Computed values

1. ordered Mg$_{0.5}$Zn$_{0.5}$O (space group P3m1, #156), (0001) biaxial strain, ε$_∥$ = -2.25%, ε$_⊥$ = 0: PBEsol static ε$_r$ 7.0
2. ordered Ba$_{0.5}$Ca$_{0.5}$TiO$_3$ (space group Pmm2, #25): PBE static ε$_r$ 40.1
3. InScN2 (space group P-4m2), +1% biaxial strain in the (001) plane: PBEsol static ε$_r$ 12.4
4. GaAl4P5 (space group Imm2): LDA static ε$_r$ 10.9
5. SbI3Cl8 (space group P-1), +1% uniaxial strain along [100], other dimensions held: PBE+D3(BJ) (remark: doubtful) static ε$_r$ 7.2
6. GeTi$_3$O$_8$ (space group P-4m2, #115): PBE static ε$_r$ 32.3
7. alpha-CsCl (space group Pm-3m), -0.75% biaxial strain in the (001) plane: PBE static ε$_r$ 9.7; vs measured: unstrained CsCl (Pm-3m): static permittivity 6.95
8. wurtzite aluminum nitride, -0.5% [1-100] uniaxial strain: PBEsol static ε$_r$ 8.6; vs measured: unstrained AlN (wurtzite, P63mc): static permittivity 8.5 (approximate)
9. columbite-type tin dioxide, -2.25% [100] uniaxial strain: r²SCAN static ε$_r$ 11.5; vs measured: unstrained SnO2 (P42/mnm): static permittivity 9 (ceramic)
10. cubic zinc sulfide, +2% [111] uniaxial strain: PBEsol static ε$_r$ 9.1; vs measured: unstrained ZnS (β, F-43m): static permittivity 8.3
11. fluorite silica: PBE static ε$_r$ 43.4; vs measured: SiO2 (phase not stated): static permittivity 3.9
12. Hf$_3$GeO$_8$ (space group P-42m, #111), fixed Hf$_3$ZrO$_8$ cell: PBEsol (remark: doubtful: two programs disagree under PBEsol) static ε$_r$ 22.1